DFT results

Within DFT-LDA, the (110) surface of MoSi2-type Ti2Pd [I4/mmm] (11.0 Å film) is found to have a work function Φ of 3.91 eV.
Within vdW-DF-cx, HfTi$_2$N$_3$ [I4/mmm, tetragonal] (remark: doubtful: it includes the strain energy of another functional's geometry) is found to have an enthalpy of formation of -1.97 eV/atom.